Calculated properties

Formula & System & Theory & Remark & Mean d(M–OH) for surface OH bonded to 2 cations [angstrom] & Average net charge from Bader analysis of surface OH attached to 2 metal centers [e] \\
\hline
unsupported (001) nanosheet of 6 cation layers taken from the Pbcn polymorph of GeO$_{2}$ (isostructural with α-PbO$_{2}$) & 4.3 × 5.3 × 4.8 Å cell setting, 2×1 lateral supercell, uptake of 2 H$_{2}$O per 46 Å² of each surface & r2SCAN+rVV10 & not checked against measurements & 1.93 & -0.61 \\